DFT results

Calculations on V_Si near the polar-face nitrided SiO2–4H-SiC interface (3.2 Å into the 4H-SiC from interface 1, the Si face, (0001), of 4H-SiC against nitrided SiO2) with HSE06 (remark: one site in one model; the defect moves or rebonds away from this site; its rebonding leaves an atom further out short of a bond; a broken-symmetry spin state; this method missed its lab check) yield a trap energy ET − EV for the +1/0 transition, with EV of 4H-SiC of 1.80 eV.